PBEsol run on α-cristobalite SiO2(101) with 4.9 single silanols per nm², band of the Mo-Cl stretch of Cl bonded to Mo (mixed with the Mo-S stretch of SH bonded to Mo; one mode per cell) at the reacting site after the step O-MoOCl3* + H2S → O-MoOCl2(SH)* + HCl (earlier: MoOCl4 binds at O-H and loses Cl as HCl), 1.6 nm² cell (remark: not checked against measurements; the product may have lower forms; less sure, as it couples to atoms that were held; rough, from few k-points) finished: infrared intensity (per cell, summed over both in-plane directions) = 160 km/mol
PBEsol run on (0001) surface of β-Si3N4 bearing 6.0 NH2 and 6.0 NH per square nanometer, band of the wag of NH2 bonded to N (one mode per cell) at the reacting site after the step N-MoF5* + N2H4 → N-MoF4(NHNH2)* + HF (earlier: MoF6 binds at N-H and loses F as HF; one surface proton had also moved), in-plane cell area of 1.5 nm² (remark: not checked against measurements; the product may have lower forms) finished: infrared intensity (per cell, field normal to the surface) = 91 km/mol
rev-vdW-DF2 run on ruthenium(0001) carrying a quarter monolayer of oxygen in hcp hollows, (2×2), band of the symmetric C-H stretch of CH3 bonded to Pt (3 modes per cell) at the reacting site after the step Pt(MeCp)Me3 → C9H15Pt* + H* (Pt(MeCp)Me3 dissociates at a C-H bond of the ring's methyl), in-plane cell area of 1.0 nm² (remark: not checked against measurements; the product may have lower forms) finished: infrared intensity (per cell, field normal to the surface) = 26 km/mol
PBEsol run on otherwise clean Si(001)-2×1, with its top layer of Ge, band of the antisymmetric Si-H stretch of SiH2 bonded to two Ge (one mode per cell) at the reacting site before the step SiH2* → SiH* + H* (bridging neighbouring atoms of two dimers in one row (Ge and Ge)), 2.4 nm² cell (remark: not checked against measurements) finished: infrared intensity (per cell, field normal to the surface) = 40 km/mol
rev-vdW-DF2 run on hydroxylated monoclinic HfO2(-111), with 2.3 terminal OH and 2.3 bridging OH per nm², band of the twist of CH2 bonded to two C (mixed with the rock of CH3 bonded to C; one mode per cell) at the reacting site after the step O-H* + Ru(EtCp)(dmpd) → O-Ru(EtCp)* + Hdmpd (dmpd = 2,4-dimethylpentadienyl), 1.3 nm² cell (remark: not checked against measurements; the product may have lower forms) finished: infrared intensity (per cell, field normal to the surface) = 1.0 km/mol
PBEsol run on hydroxylated α-Al2O3(0001) with a bridging OH density of 15.3 nm⁻², band of the O-H stretch of hydrogen-bonded OH bonded to two Al (the higher in wavenumber of 2 such; one mode per cell) at the reacting site before the step O-SiMe3* + AlMe3 → O-AlMe2* + SiMe4 (earlier: SiMe3(NMe2) binds at O-H and loses NMe2 as HNMe2), in-plane cell area of 1.4 nm² (remark: not checked against measurements) finished: infrared intensity (per cell, field normal to the surface) = 130 km/mol
rev-vdW-DF2 run on hydroxyl-terminated bixbyite In2O3(111) with 3.4 bridging OH groups per square nanometer, band of the skeletal bend at Mo bonded to Cl and three O (mixed with the skeletal bend at In bonded to six O; In-O stretch of O bonded to In and Mo; 2 modes per cell) at the reacting site after the step O-H* + MoO2Cl2 → O-MoO2Cl* + HCl, in-plane cell area of 1.8 nm² (remark: not checked against measurements; the product may have lower forms) finished: infrared intensity (per cell, field normal to the surface) = 0.6 km/mol
PBEsol run on bare Ge(100), with buckled dimers (p(2×2)), band of the skeletal bend at N bonded to two C, Ge and Hf (mixed with the Ge-N stretch of N bonded to two C, Ge and Hf; skeletal bend at Hf bonded to two Ge and three N; the 2nd highest in wavenumber of 3 such; 3 modes per cell) at the reacting site after the step Hf(NEtMe)4 → Hf(NEtMe)3* + NEtMe*, 1.3 nm² cell (remark: not checked against measurements; another conformer than in r2SCAN+rVV10; the product may have lower forms) finished: infrared intensity (per cell, field normal to the surface) = 7.8 km/mol